Calculated properties

PBEsol ΔSCF on r2SCAN geometries predicts that Mg on Cu's site in Cu2O [Pn-3m] (charge +1, atom: Cu with 2 O at 1.86 Å and 1 Cu at 2.32 Å, 5.1 Å from the defect) (remark: such values missed their lab check, which had only other elements) has a core-level Cu 2p binding-energy shift (relative to the perfect crystal) of 0.64 eV.